Simulation summary

| crystal | symmetry | system | method | remark | ΔE$_f$ [eV per atom] |
|---|---|---|---|---|---|
| NiSiP$_2$ | P3m1 | - | PET-OMat-S (machine-learned potential) | - | -0.26 |
| PdSe | P42/m | - | vdW-DF-cx | doubtful: it includes the strain energy of another functional's geometry | -0.22 |
| ordered Cu$_2$HgSn$_{0.5}$Ge$_{0.5}$S$_4$ | Amm2 | - | DFT (LDA) | doubtful: it includes the strain energy of another functional's geometry | -0.41 |
| ordered Zr$_{0.5}$Ti$_{0.5}$SeTe | Pm | 2D sheet, 1 layer | rVV10 | - | -0.84 |
| ScY$_5$AsS$_5$ | P1 | - | DFT-PBEsol | - | -2.04 |
| VHfO$_4$ | P2/c | - | r2SCAN+D3(BJ)-ATM | doubtful: it includes the strain energy of another functional's geometry | -3.22 |
| ZnPt$_2$LaSi | P4/nmm | - | PET-MAD-S 1.6 (machine-learned potential) | - | -1.08 |
| Ga$_2$Cu$_4$ZrSc | P$\bar{6}$m2 | - | DFT (r2SCAN) | - | -0.39 |
| Sn2HgS3 | I4/mmm | - | r2SCAN+SOC | doubtful: it includes the strain energy of another functional's geometry | -0.30 |
| Ag$_2$CuNi$_4$ | Cmcm | - | DFT (r2SCAN) | - | 0.19 |
| Rh$_3$Fe$_2$Cr | Cmmm | - | DFT (r2SCAN) | doubtful: it includes the strain energy of another functional's geometry | 0.02 |
| ZrPt4S5Se5 | Cm | - | HSE06+D3(BJ) | doubtful: it includes the strain energy of another functional's geometry | -0.70 |